Simulation summary

Crystal, Symmetry, Theory, Calculated excess of the least direct gap over the band gap by DD-RSH-CAM [eV]
Zn5SeS4, I-4, DD-RSH-CAM with spin-orbit coupling, 0.00
Ba4 Nb2 O12 W1, R3m, DD-RSH-CAM with spin-orbit coupling, 0.00
Ca1 O4 Sr1, C2/m, DD-RSH-CAM with spin-orbit coupling, 0.00
CdInSbTe, R3m, DD-RSH-CAM with spin-orbit coupling, 0.00
chalcopyrite silver indium sulfide, -, DD-RSH-CAM with spin-orbit coupling, 0.00
Ba1 S4 Sn3, Pm, DD-RSH-CAM with spin-orbit coupling, 0.00
silver niobate, C2/m, DD-RSH-CAM with spin-orbit coupling, 0.07
Cu1 O3 V1, C2/c, DD-RSH-CAM with spin-orbit coupling, 0.10